Simulation summary

| Compound | Symmetry | Functional | ρ_calc [g/cm³] | Energy above the convex hull of competing phases [meV per atom] | Cohesive energy [eV/atom] |
|---|---|---|---|---|---|
| Ba2AsCl | C2/c | r²SCAN+rVV10 | 4.45 | -16 | 4.24 |